Computed values

Hf2Nb3RuN6 (Amm2)
functional: r2SCAN meta-GGA
electronic density of states near the Fermi level (within about 0.4 eV): 0.388 states/eV per atom

V5AuC2 (Immm)
functional: GGA-PBEsol
volume: 11.5 Å³ per atom

Sn2ZnSb2 (P3m1)
functional: HSE06 hybrid DFT
volume: 28.0 Å³ per atom

SnSeO (P3_1)
functional: HSE06 hybrid DFT
average electron effective mass: 0.29 m0

Tl2PbGe2Te4 (C2/m)
functional: BEEF-vdW
remark: doubtful: it includes the strain energy of another functional's geometry
E_form: -0.21 eV per atom

D019 Fe3Ga (P63/mmc)
functional: WC
net magnetic moment μ: 1.57 μ_B/atom

LaCr2Ga2 (I4/mmm)
functional: GGA-PBEsol
volume: 18.7 Å³ per atom

WGeSi2O8 (P3)
functional: optB88-vdW
electronic density of states near the Fermi level (within about 0.4 eV): 0.443 states/eV per atom

Ni2GeS4 (Fd-3m), (001) biaxial strain, ε = -3%
functional: r2SCAN+SOC
remark: doubtful
elastic strain energy: 2.637 meV per atom

CsRb2Ag3BiSb (R3m)
functional: PET-OMat-S (machine-learned potential)
E_form: -0.31 eV per atom

CrMn3Ni2 (Amm2), (001) biaxial strain, ε = +2.4%
functional: GGA-PBEsol
electronic density of states near the Fermi level (within about 0.2 eV): 1.426 states/eV per atom
avg. in-plane stress (+ = tension): 9.992 GPa

Sr3NiN2O (P4/mmm)
functional: HSE06 hybrid DFT
computed E_gap: 2.53 eV